DFT results

Ru$_2$Ge$_3$(001) surface (P-4c2, #116), half a layer of Ru termination above 2 Ge, from the bulk band edges; HSE06 hybrid DFT; electron affinity: 3.13 eV
LiMg$_2$RuH$_7$(10-10) surface (P6$_3$/mmc, #194), Mg$_2$H$_3$ termination above 4 H, from the bulk band edges; r2SCAN meta-GGA; electron affinity: 1.80 eV
NaLi$_3$(NH$_2$)$_4$(001) surface (I-4, #82), half a layer of Na termination above 2 H, from the bulk band edges; HSE06 hybrid DFT; electron affinity: 0.72 eV
Sn$_2$Se$_3$S(10-1) surface (P-1, #2), Se (out of Sn$_2$Se$_3$) termination above S, Sn$_2$Se$_2$ (out of Sn$_2$Se$_3$) and Sn$_2$Se$_3$, from the bulk band edges; r2SCAN+rVV10; electron affinity: 5.98 eV
CdZnSe$_2$(10-12) surface (P3m1, #156), half a layer of Se termination above Zn, from the bulk band edges; r2SCAN+rVV10; electron affinity: 5.21 eV
BeCdSi$_2$P$_4$(100) surface (I-4, #82), 2 P termination above BeCdSi$_2$, from the bulk band edges; r2SCAN meta-GGA; electron affinity: 3.97 eV
CaLaFe$_2$O$_6$(100) surface (Pmn2$_1$, #31), 2 O termination above 2 Fe, from the bulk band edges; HSE06 hybrid DFT; electron affinity: 5.12 eV
Sr$_2$CuFeO$_3$S(001) surface (P4/nmm, #129), half a layer of Cu termination above S, from the bulk band edges; HSE06 hybrid DFT; electron affinity: 3.13 eV
LaMoO$_4$(110) surface (C2/c, #15), La termination above O, from the bulk band edges; r2SCAN+U; electron affinity: 1.97 eV
Mg$_2$(BO$_3$)F(111) surface (Pnma, #62), Mg termination above OF, from the bulk band edges; r2SCAN meta-GGA; electron affinity: 0.24 eV
LiGeTaO$_5$(110) surface (C2/c, #15), Ge termination above LiO$_2$, from the bulk band edges; r2SCAN meta-GGA; electron affinity: 3.28 eV
AgPtF$_6$(01-1) surface (P-1, #2), F termination above F and 2 F, from the bulk band edges; r2SCAN meta-GGA; electron affinity: 8.02 eV
BaTa$_2$O$_3$(PO$_4$)$_2$(11-20) surface (R-3m, #166), half a layer of O termination above BaTa$_2$O$_5$P$_2$, from the bulk band edges; HSE06 hybrid DFT; electron affinity: 3.26 eV
In$_7$AlP$_8$(110) surface (F-43m, #216), P termination above In$_4$P$_2$, from the bulk band edges; r2SCAN+rVV10; electron affinity: 4.10 eV
Sr$_3$Ti$_2$O$_5$F$_4$(001) surface (I4/mmm, #139), F termination above Sr, from the bulk band edges; r2SCAN meta-GGA; electron affinity: 3.66 eV
Ba$_2$SnS$_4$(010) surface (P2$_1$/c, #14), S termination above S, from the bulk band edges; HSE06 hybrid DFT; electron affinity: 3.30 eV